{"formula": "SiC (silicon carbide)", "sg": "P63mc, hexagonal", "case": "Si-site Sn at the Si-core Frank partial dislocation of vacancy character, 4H polytype, b = 1/4[0001], line direction ⟨11-20⟩, fault plane (0001), lowest-energy core found, one defect every 12.3 Å along the line", "xc": "DFT (r2SCAN)", "distance from Sn to its nearest atom (in the bulk, charge 0) [Å]": 2.09, "Löwdin charge of Sn (in the bulk, charge 0) [e]": 1.09, "relaxation volume (in the bulk, charge 0) [Å³]": 9.6}